First-principles data

HfSiO4 (I41/amd), P on Si's site next to a vacancy of Hf, charge 0, spin 1/2, about C1 symmetry, nucleus: P with 4 O at 1.50 to 1.56 Å, part of the defect, 4.4 Å from the atom with the most spin; HSE06 (remark: this charge is never the stable one; the isotropic part lacks core polarization); ³¹P HFC Axx (principal value of smallest magnitude): 0.39 MHz; intermediate-magnitude principal value of the ³¹P hyperfine tensor: -0.61 MHz; ³¹P HFC Azz (principal value of largest magnitude): -0.68 MHz
Ir(111), with a quarter layer of O in fcc hollows (2×2), band of the antisymmetric Pt-C stretch of CH3 bonded to Pt (one mode per cell) at the reacting site after the step Pt(MeCp)Me3 → C9H15Pt* + H* (Pt(MeCp)Me3 dissociates at a C-H bond of the ring's methyl), 1.0 nm² cell; r2SCAN+rVV10 (remark: such values missed their lab check in r2SCAN+rVV10; the product may have lower forms); harmonic vibrational wavenumber ν̃: 561 cm⁻¹; harmonic frequency with H replaced by D: 514 cm⁻¹